First-principles data

Compound  Space group  System  Method  Result
Ag₂HgSiS₄  Pc, monoclinic  -  r2SCAN meta-GGA  E_form -0.43 eV/atom
Mg₄W₃Mo₂N₁₀H₂  P6₃/mmc, hexagonal  -  HSE06 hybrid DFT  computed direct band gap 2.31 eV; computed band gap in the presence of spin-orbit coupling 0.89 eV
NaSnSi3P4  C2/m  -  r²SCAN+rVV10  E_form -0.26 eV/atom
KCuPtS₃  Cmcm, orthorhombic  -  r2SCAN meta-GGA  bulk modulus B 41 GPa
Sr₈Hf₂TiGe₅O₂₄  I4₁/amd, tetragonal  ion: O, by: vacancy, directions: 3  r²SCAN (on a learned potential's structures, which DFT didn't relax again where its forces were small, with any size correction from that potential's own relaxations)  3D O vacancy migration barrier 0.40 eV
CsRhPtGe₂  I-4m2, tetragonal  -  r2SCAN meta-GGA  mass density 7.58 g/cm^3; signed distance to the hull of all other phases (positive above) -34 meV/atom; DOS at EF 0.18 per eV per atom
Al₂GeO₄  Ama2, orthorhombic  -  r2SCAN meta-GGA  E_form -2.62 eV/atom
V₅Ni₂Ge  Pmm2, orthorhombic  -  r2SCAN meta-GGA  E_form -0.23 eV/atom
PdInGa  F-43m, cubic  (111) face  r2SCAN meta-GGA  E_surf 0.85 J/m2
Mn6Co13  R-3  interstitial H  r2SCAN meta-GGA  single-atom hydrogen binding energy in the host -0.32 eV; relaxation volume Ω_rel of an interstitial hydrogen atom 3.4 Å3
V₂O₅  P4, tetragonal  -  r²SCAN+rVV10  electron self-trapping energy 0.11 eV; self-trapped electron level depth 0.81 eV
Sc₃Co₂C₃  I4/mmm, tetragonal  -  r2SCAN meta-GGA  net magnetization 0.00 μB per atom